DFT results

Within WC, Fe14CoGa intermetallic (Cmmm) is found to have a DOS near EF (about ±0.4 eV) of 0.949 states/eV per atom, a spin polarisation near the Fermi level of 5.37 % and a largest single-site spin moment (m_max) of 2.191 μ_B.
Within v2-sregTM, SrCoGaO6 (strontium cobalt gallium oxide) (P-31m) (remark: doubtful: the cells may be in different spin or electronic states, so their differences needn't come from the stated change) is found to have a DOS near EF (about ±0.4 eV) of 0.661 states/eV per atom and a spin polarisation near the Fermi level of -33.90 %.
Within PBEsol+U, La6YSe8 (lanthanum yttrium selenide) (Fm-3m) is found to have a DOS near EF (about ±0.4 eV) of 0.495 states/eV per atom.
Pd2AuMg intermetallic (P42/mmc) (under uniaxial strain of +1.5% in the [110] direction, other dimensions fixed) was studied in r²SCAN, where its DOS near EF (about ±0.4 eV) equals 0.277 states/eV per atom, its energy relative to the unstrained structure equals 2.401 meV atom⁻¹ and its σ (uniaxial, tension positive) equals 3.235 GPa.
Ni4Ca4Si3Ge (R3) (under biaxial strain of +3% in the (0001) plane) was studied in LDA, where its DOS near EF (about ±0.4 eV) equals 0.414 states/eV per atom.
ordered TiS0.5Se1.5 (Pmm2) was studied in r2SCAN+rVV10, where its DOS near EF (about ±0.4 eV) equals 0.426 states/eV per atom.
Within r²SCAN, Sc8AsPBi6 (Immm) (under biaxial strain of -0.5% in the (100) plane) is found to have a DOS near EF (about ±0.4 eV) of 0.211 states/eV per atom, an energy relative to the unstrained structure of 0.599 meV atom⁻¹ and an average in-plane stress (tensile positive) of -0.675 GPa.
Within r2SCAN-L, ZrNbC (P-3m1) is found to have a DOS near EF (about ±0.4 eV) of 0.708 states/eV per atom.